Formula & Symmetry & Case & Method & Remark & Result \\
\hline
amorphous InGaZnO4 (quenching rate = 270 K/ps) with one O atom replaced by F & - & O position, pre-defect bond distances (Å): 1.84 (Ga), 1.98 (Zn), 2.15 (Zn), 2.20 (In), E_C − E_F = 0, ref. ½F2 and ½O2 & DD-PBE0 & a learned potential made the glass; not checked against measurements; one site in one model & formation energy (charge +1) 0.07 eV; formation energy (charge -1) 0.08 eV \\
CsCl-type RuAl Σ3 (112)[1-10] symmetric tilt boundary with Si replacing Ru & - & segregant areal density 4.59 nm^-2 & r²SCAN + Landauer transport & this method missed its lab check on pure metals' clean boundaries; the solute changed the boundary's structure; may not be converged & specific resistance added to the clean boundary's 1.31 fΩ m²; specific resistance 1.97 fΩ m²; mean electron reflection probability 72.9 %; Landauer conductance per area 0.3707 ×10¹⁵ S/m² \\
clean W(110) surface & - & inhibitor layer of pinacolborane (bound by HBpin → BC6H12O2* + ½ H2), lateral cell area 1.48 nm², 0.7 molecules per square nanometre & r²SCAN+rVV10 & this form may be reached only by further steps & work function 3.91 eV \\
carborundum (SiC) & P63mc & interstitial H at the Si core of the Frank partial of vacancy type, 4H polytype, b = 1/4[0001], line direction ⟨11-20⟩, fault plane (0001), lowest-energy core found, one defect every 12.3 Å along the line & dielectric-dependent r²SCAN hybrid on r²SCAN geometries & the same calculation in r2SCAN missed its lab check in Si & binding energy to the dislocation (positive if they attract, charge +1) 1.88 eV \\
tungsten silicide (WSi2) & I4/mmm & vacancy-mediated migration of Pt, on the W sublattice, in a pair with one W vacancy & RPBE on r²SCAN geometries & the same calculation in r2SCAN missed its lab check; may not be converged with the cell's size; an upper bound & activation energy of diffusion at a fixed vacancy concentration 5.83 eV \\
hafnium(IV) oxide (HfO2) & P21/c & baddeleyite phase, a < b < c, β = 100°, under hydrostatic tensile stress & DFT (r2SCAN) & - & shortest Hf-O distance (among the unstrained crystal's neighbours, at the highest stress) 2.06 Å; longest Hf-O distance (among the unstrained crystal's neighbours, at the highest stress) 2.49 Å; shortest O-O distance (among the unstrained crystal's neighbours, at the highest stress) 2.57 Å; longest O-O distance (among the unstrained crystal's neighbours, at the highest stress) 2.61 Å \\
rhodium monosilicide (RhSi) & P213 & Si_i & DFT (r2SCAN) & a host atom left its site as it relaxed & relaxation volume (216-site supercell) 23.4 Å³; distance from the defect atom to the nearest Rh atom 2.18 Å; Bader charge of the Si defect atom 0.94 e \\
alpha-Al2O3 & R-3c & interstitial Ti, with the pure elements as reservoirs & rev-vdW-DF2 with HSE06 band edges & a lower state may be missing; the guest may have taken a host atom's site; an unsure finite-size correction; not checked against measurements & formation energy with Fermi level in mid gap 4.62 eV; most stable charge with Fermi level in mid gap 3 e \\